- CaB2C4 [Amm2]: r2SCAN+rVV10 shear elastic modulus 87 GPa, Young modulus 219 GPa
- Sc5Sb2 [Cmcm]: r2SCAN+rVV10 shear elastic modulus 45 GPa, Young modulus 112 GPa
- aluminum chloride (AlCl3) [Cmcm]: r2SCAN meta-GGA shear elastic modulus 31 GPa, Young modulus 74 GPa
- Tm2MgTiO6 [P2_1/c]: r2SCAN meta-GGA shear elastic modulus 101 GPa, Young modulus 256 GPa
- BiSc4Te3 [P6_3/mmc]: r2SCAN meta-GGA shear elastic modulus 38 GPa, Young modulus 96 GPa
- Ba2PtGa [R3m]: r2SCAN+rVV10 shear elastic modulus 5 GPa, Young modulus 14 GPa
- Pb2O3 [P21/c]: r2SCAN meta-GGA shear elastic modulus 37 GPa, Young modulus 96 GPa
- TaIr5Al4 [P4/mmm]: r2SCAN+rVV10 shear elastic modulus 152 GPa, Young modulus 383 GPa